First-principles data

CaHP (Pnma, #62)
functional: PBEsol
energy of formation: -0.76 eV/atom